Simulation summary

Au in Fm-3m, self-supporting film (orientation (111), thickness 1.19 nm), slab of 5 atomic layers, ordered H adlayer (6.8 atoms/nm²) on the top surface
functional: PBEsol on rescaled r2SCAN geometries
remark: this method missed its lab check on elements' work functions
work function Φ averaged over both faces: 5.17 eV

SiC in P6_3mc, Ni_Si at the Si core of the basal-plane 90° Shockley partial dislocation, 4H polytype, Burgers vector 1/3⟨1-100⟩, line along ⟨11-20⟩, glide plane (0001), core structure: glide set, with the single-period reconstruction, one defect per 12.3 Å of line
functional: r²SCAN
nearest-neighbour distance of Ni in the bulk, charge state -1: 1.97 Å
Löwdin charge of Ni in the bulk, charge state -1: 1.12 e
Hirshfeld-projected atomic moment of nickel in the bulk for defect charge -1: 1.58 μ_B